SevenNet-0 (machine-learned potential) run on Sc3BiAs4O16 in P2, #3 finished: volume = 11.7 Å3/atom
PBEsol run on Mg3Hg4S5Se2 in R3m finished: volume = 25.1 Å3/atom